DFT results

crystal  space group  system  theory  remark  result
cubic silver  Fm3̄m  Rh on a lattice site  RPBE + defect scattering theory  -  dilute-limit defect resistivity per at.% 2.78 μΩ cm per at.%
wurtzite GaN with Ca on 8.33% of the cation sites and Zr on 8.33% of the cation sites  -  (0001) film at -2% biaxial strain, one quasi-random Ga40Ca4Zr4N48 cell, single domain  r²SCAN+rVV10  not checked against measurements  elastic modulus C11 318 GPa; elastic modulus C12 155 GPa; elastic modulus C13 118 GPa; elastic modulus C33 335 GPa; elastic modulus C44 70 GPa
gas-phase dissociation ReO(OMe)⁻ → Re(OMe)⁻ + O  -  -  ωB97M-V//ωB97X-D3(BJ)  not checked against measurements  ΔE_diss(0 K) 7.62 eV
Ru(0001) surface under thermal ALD of Ru with [RuCl₂(CO)₃]2 and NH₃ supplied in turn  -  doses: 10 Pa for 2 s then 100 Pa for 10 s, with 5 s purges  a mean-field microkinetic model on optB88-vdW//rev-vdW-DF2 (worse than guessing on published processes)  this model missed its lab check; depends on steps whose barriers are unknown; the model has no sink for the precursor's carbon, so any that stays limits growth; unlimited, CVD-like growth from an endless supply of gas  net Ru gain per ALD cycle at a substrate temperature of 300 °C 0.19 atoms/nm²; net Ru gain per ALD cycle at a substrate temperature of 400 °C 12 atoms/nm²